At the r²SCAN+rVV10 level, SiH3(NMe2) adsorbed on α-cristobalite SiO2(101) with 4.9 single silanols per nm² (coverage 0.61 per nm², intact) shows a shortest hydrogen bond (O-H···N, from the surface's H to the acceptor) of 1.67 Å, a largest change in Si-N bond length on adsorption of 0.036 Å, a largest change in C-N bond length on adsorption of 0.018 Å and a largest change in Si-H bond length on adsorption of -0.016 Å.